Calculated properties

* Fe2Co2Ni [R3m, #160], +1.5% uniaxial strain along [11-20], other dimensions held: DFT (PBEsol) (remark: doubtful) density of electronic states g(E) within roughly 0.2 eV on either side of the Fermi level 1.036 states/eV per atom
* AuGa3 [Pm-3n, #223]: DFT (PBE) (remark: doubtful) density of electronic states g(E) within roughly 0.2 eV on either side of the Fermi level 0.372 states/eV per atom
* NbTi3Si2Ge2 [Pmmm], -1.5% uniaxial strain along [001]: DFT (PBE) density of electronic states g(E) within roughly 0.2 eV on either side of the Fermi level 0.613 states/eV per atom, energy relative to the unstrained structure 1.331 meV atom⁻¹, σ_uniaxial (tensile > 0) -1.923 GPa
* TiSnSe4, sheet: DFT (PBEsol) density of electronic states g(E) within roughly 0.2 eV on either side of the Fermi level 0.223 states/eV per atom